{"formula": "K2ScSbTe3S", "sg": "Pm", "case": "-1.2% strain applied along the [001] axis", "xc": "DFT-PBEsol", "remark": "without LO-TO splitting", "maximum zone-center phonon frequency (no LO-TO splitting) [cm^-1]": 241}
{"formula": "PbGeSi4", "sg": "Imm2", "xc": "DFT (r2SCAN)", "remark": "without LO-TO splitting", "maximum zone-center phonon frequency (no LO-TO splitting) [cm^-1]": 458}
{"formula": "CaAlF6", "sg": "Fm-3m", "case": "-0.75% strain applied along the [111] axis", "xc": "DFT (r2SCAN)", "remark": "without LO-TO splitting", "maximum zone-center phonon frequency (no LO-TO splitting) [cm^-1]": 600}
{"formula": "Ca3SnF2", "sg": "Cmcm", "xc": "r2SCAN+D3(BJ)", "remark": "without LO-TO splitting", "maximum zone-center phonon frequency (no LO-TO splitting) [cm^-1]": 415}
{"formula": "ordered Sc0.25Al0.75N", "sg": "Amm2", "case": "+2% (010) biaxial strain", "xc": "DFT-PBEsol", "remark": "without LO-TO splitting", "maximum zone-center phonon frequency (no LO-TO splitting) [cm^-1]": 702}
{"formula": "Y2ZnIn", "sg": "P4/mmm", "case": "-1.2% strain applied along the [001] axis", "xc": "DFT (r2SCAN)", "remark": "without LO-TO splitting", "maximum zone-center phonon frequency (no LO-TO splitting) [cm^-1]": 160}
{"formula": "VRh2Ga", "sg": "P4/mmm", "xc": "DFT-PBEsol", "remark": "without LO-TO splitting", "maximum zone-center phonon frequency (no LO-TO splitting) [cm^-1]": 298}
{"formula": "osmium tetraoxide (OsO4)", "sg": "I-42m", "case": "under an applied pressure of 2 GPa", "xc": "HSE06+D3", "remark": "without LO-TO splitting", "maximum zone-center phonon frequency (no LO-TO splitting) [cm^-1]": 1070}
{"formula": "Sb3AlPAs3", "sg": "R3m", "xc": "DFT (r2SCAN)", "remark": "doubtful: it relaxed to a cell whose proportions differ from the given one's by over 8%; without LO-TO splitting", "maximum zone-center phonon frequency (no LO-TO splitting) [cm^-1]": 422}
{"formula": "FePt2Cd", "sg": "P4/mmm", "xc": "PET-OMat-S (machine-learned potential)", "remark": "without LO-TO splitting", "maximum zone-center phonon frequency (no LO-TO splitting) [cm^-1]": 242}
{"formula": "Ca2N2H", "sg": "C2/c", "xc": "DFT (r2SCAN)", "remark": "without LO-TO splitting", "maximum zone-center phonon frequency (no LO-TO splitting) [cm^-1]": 1275}
{"formula": "Mg3PbSe4", "sg": "Pmmm", "xc": "hybrid DFT (HSE06)", "remark": "without LO-TO splitting", "maximum zone-center phonon frequency (no LO-TO splitting) [cm^-1]": 252}